Simulation summary

## orthorhombic Ba₃SiS₅ (No. 62)
r²SCAN+rVV10 results
remark: without LO-TO splitting
highest zone-center phonon: 564 cm-1